compound & symmetry & system & theory & remark & result \\
\hline
Fe$_3$GaAl$_2$ & Pmmm & (001) surface & r2SCAN & - & adsorption energy of whole N2 in r2SCAN -0.36 eV \\
ordered GaSb$_{0.75}$As$_{0.25}$ & P$\bar{4}$3m & - & r²SCAN+rVV10 & - & density 5.55 g/cm³; energy above competing phases 24 meV/atom; cohesive energy 3.19 eV/atom \\
spinel Yb$_2$MgS$_4$ & - & - & r²SCAN+rVV10 & the magnetic order is undecided & net moment 0.0 μB per atom \\
NbCu & P4/nmm & - & r²SCAN+rVV10 & - & volume 15 Å³ per atom \\
Ta$_2$V$_3$Os & P6$_3$/mmc & (21$\bar{3}$0) surface & r2SCAN & - & work function 4.2 eV \\
Hf$_5$Ge$_4$ & Pnma & temperature: 1200 & PET-MAD, by classical dynamics at 300 K & - & linear thermal expansion at 300 K in dynamics under a universal potential 8.8 10⁻⁶/K \\
NiC2O4 & P21/c & - & r²SCAN+U & - & volume 10 Å³ per atom \\
Hf3Ti2Ge3 & P63/mcm & - & r2SCAN & - & bulk modulus 144 GPa \\